{"formula": "B4 Hf3 Sn2", "sg": "P-6m2", "xc": "DFT-PBEsol", "formation energy [eV per atom]": -0.79}